Task: estimate the r²SCAN result for trigonal KNb12S16 [P-3] (treated as non-magnetic).
Answer: D_calc 5.02 g/cm^3, cohesive energy of the solid 5.65 eV atom⁻¹ and total DOS at the Fermi energy 0.27 per eV per atom

Q: What does r²SCAN give for an orthorhombic HfZr2N4(001) slab [Pnma]?
A: The E_surf is 1.46 J/m^2.

Task: estimate the r2SCAN+rVV10 result for a NiAs-type cobalt arsenide(11-24) slab.
Answer: E_surf 1.50 J/m^2

Q: What does r²SCAN give for a tetragonal Na3Sn(211) slab [I4/mmm]?
A: The E_surf is 0.34 J/m^2.

Q: What does r2SCAN+U, at the ground state's structure give for pseudowollastonite-type strontium germanate [C2/c]?
A: The estimated energy of the trivalent cerium 5d state below the bottom of the conduction band is -0.37 eV.

Task: estimate the r²SCAN result for AgMg2InS4 [Cm].
Answer: B0 55 GPa

Q: What does HSE06 give for monoclinic LuMoO4 [C2/c]?
A: The computed Eg is 1.51 eV.

Q: What does a learned potential, on slabs that it relaxed and DFT didn't give for Sc2Te [Pnma]?
A: The average surface energy of the equilibrium crystal shape from slabs relaxed with a machine-learned potential rather than DFT is 1.143 J/m^2, the surface area share of the dominant form in the equilibrium morphology (slabs relaxed by ML potential, not DFT) is 14 %, the flatness of the Wulff construction from slabs optimized with a machine-learned interatomic potential and not with DFT is 1.1, the elongation of the Wulff construction from slabs optimized with a machine learning interatomic potential but not with DFT is 1.05 and the Wulff shape sphericity (MLIP-relaxed slabs, no DFT relaxation) is 0.97.

Q: What does r²SCAN give for orthorhombic Ce2ThO6 [Immm]?
A: The depth of the in-gap state of the self-trapped hole is 0.70 eV and the self-trapped hole (STH) binding energy is 0.15 eV.

Q: What does r2SCAN+rVV10 give for tetragonal Sc5Co4Ag [P4/mmm]?
A: The net magnetic moment μ is 0.00 μB/atom.

Q: What does r²SCAN give for the (001) surface of Zr5NiSb9 [P4/n] (no spin)?
A: The WF is 4.92 eV.

Q: What does r2SCAN+rVV10 give for a monoclinic MgCd2Se3(13-3) slab [Cc]?
A: The E_surf is 0.53 J/m^2.

Q: What does HSE06 give for rhombohedral LuZnGaO4 [R3m]?
A: The computed minimum direct energy gap is 4.10 eV.

Q: What does r²SCAN give for monoclinic Mn2RhSe4 [C2/m]?
A: The shear modulus is 25 GPa and the elastic modulus (E) is 67 GPa.

Task: estimate the r²SCAN result for a rhombohedral Zr2Mn3Ir(11-23) slab [R-3m].
Answer: WF 3.92 eV

Q: What does r²SCAN give for rhombohedral Mg4Ag3Zn [R-3m]?
A: The shear modulus is 31 GPa and the elastic modulus (E) is 80 GPa.

Task: estimate the r²SCAN result for a tetragonal magnesium orthotitanate(110) slab.
Answer: E_surf 1.24 J/m^2

Task: estimate the r²SCAN result for neutral V_Al in Ta3AlC2 MAX phase (Al-rich regime).
Answer: ΔEf 3.20 eV

Q: What does r²SCAN give for rhombohedral ordered SrSe0.5S0.5 [R-3m]?
A: The particle elongation (Gibbs–Wulff construction) is 1, the equilibrium morphology flatness is 1, the relative area of the most exposed facet family in the Wulff construction is 100 %, the average surface energy γ_avg of the Wulff particle is 0.43 J/m^2 and the particle sphericity from the Wulff construction is 0.81.

Q: What does r2SCAN+rVV10 give for a rhombohedral SbAsTeSe2(0001) slab [R3m]?
A: The E_surf is 0.19 J/m^2.

Task: estimate the r²SCAN result for a trigonal Mg3ZrCu8(0001) slab [P3m1].
Answer: *OH adsorption energy ΔE from r2SCAN -1.38 eV, adsorption energy E_ads of Cl at the r2SCAN level -1.81 eV and difference in adsorption energy (Cl minus OH) at the r2SCAN level -0.429 eV

Task: estimate the r²SCAN result for a fct iron platinum(102) slab.
Answer: E_surf 2.23 J/m^2

Task: estimate the r2SCAN+rVV10 result for Sr4Zr4O11 [Pm].
Answer: formation energy -3.47 eV atom⁻¹

Task: estimate the r²SCAN result for triclinic ordered Ge0.1875Si0.8125 [P1].
Answer: formation energy 0.01 eV atom⁻¹

Q: What does r²SCAN give for cubic LiCu2Si [Fm-3m]?
A: The lowest formation energy of an AB + BA antisite defect pair is 0.56 eV.

Task: estimate the r²SCAN result for La4Pd8Pt12Si12H [Pm] (no spin).
Answer: formation energy -0.89 eV atom⁻¹

Task: estimate the HSE06 result for orthorhombic NaCa2GeO4F [Pnma].
Answer: formation energy -2.68 eV atom⁻¹

Task: estimate the r²SCAN result for the (211) surface of Nb3Sb [Pm-3n].
Answer: E_surf 2.06 J/m^2

Q: What does r2SCAN+rVV10 give for BaWTeO5F2 [P21/c]?
A: The formation energy is -2.56 eV atom⁻¹.

Q: What does r²SCAN give for PdCr2O6 [Pnnm]?
A: The maximum atomic magnetic moment μ_max is 1.66 μ_B, the magnetic polarization J is 0.00 T and the energy gain of the FM state over the most stable alternative spin configuration is -15 meV per magnetic atom.

Q: What does r²SCAN give for triclinic Mg7In8CrF40 [P-1]?
A: The volume per atom is 13.2 Å3/atom.

Task: estimate the HSE06 result for monoclinic CsAs3O8 [C2/c].
Answer: computed minimum direct energy gap 4.69 eV